| Formula | Symmetry | Functional | Remark | Energy of mixing from AuGaTe2 and AuInTe2 in the P1 structure [meV/atom] |
|---|---|---|---|---|
| Au2InGaTe4 | P1 | rVV10 | doubtful: the cell and its end members may not have kept one structure | -10.79 |